Computed values

With WC, we obtain for TcAgF6 (R-3, #148) a ΔHf of -1.9 eV per atom.

Calculations on SrMgSb (I4/mmm, #139) (P = 4 GPa) with SevenNet-0+D3(BJ) (machine-learned potential) yield a lowest optical-branch frequency at the BZ center (negative for an imaginary mode) of 46.50 cm-1.